DFT results

* Ga2SeS (Pmn21), two-dimensional (2D) nanosheet, layer count 2: GW (G₀W₀@r2SCAN) calculated band gap 3.28 eV
* (10-10)-oriented Y3RuIn3Ge2 surface (P-62m), 18.8 Å thin film: DFT-PBEsol calculated band gap 0.00 eV